At the r2SCAN+rVV10 level, the band of the rock of CH3 bonded to Si (mixed with the antisymmetric Si-C stretch of CH3 bonded to Si; the 3rd highest in wavenumber of 3 such; 3 modes per cell) at the reacting site after the step Si-H* + SiMe3Cl → Si-SiMe3* + HCl on Si(100)-(2×1), with one H on each dimer atom (1.2 nm² cell) (remark: the product may have lower forms) shows a contribution of the assigned motion to the band of 67 %. At the r2SCAN+rVV10 level, the band of the Si-Cl stretch of Cl bonded to Si (mixed with the skeletal bend at Si bonded to two C, Cl and O; one mode per cell) at the reacting site after the step O-H* + SiMe3Cl → O-SiMe2Cl* + CH4 on a-SiO2 terminated by OH at an areal density of 4.1 nm⁻² (A_cell = 1.5 nm²) (remark: one small patch, and a learned potential made the glass; the product may have lower forms; less sure, as it couples to atoms that were held) shows a contribution of the assigned motion to the band of 65 %.